- AuNi<sub>4</sub>Lu in F-43m: HSE (remark: without LO-TO splitting) highest phonon wavenumber at q = 0 (without LO–TO splitting) 324 cm⁻¹
- IrRuNb<sub>6</sub> in Pm-3: GGA-PBEsol D(E) averaged from about 0.4 eV below to about 0.4 eV above E<sub>F</sub> 0.717 states/eV per atom, Hill shear modulus 100.1 GPa, polycrystalline Young's modulus (Hill) 262.9 GPa, highest zone-center phonon frequency of the computed cell 307.4 cm⁻¹, mixing enthalpy with respect to Pm-3n Nb<sub>3</sub>Ir and Pm-3n Nb<sub>3</sub>Ru -4.230 meV/atom, Poisson's ratio from the Hill-averaged bulk and shear moduli 0.313
- Cd<sub>3</sub>Se<sub>2</sub>Te in Imm2: r²SCAN (remark: without LO-TO splitting) highest phonon wavenumber at q = 0 (without LO–TO splitting) 183 cm⁻¹
- MoNb<sub>5</sub> in Cmmm: r²SCAN lowest optical phonon frequency at Γ (imaginary shown as negative) 115.8 cm⁻¹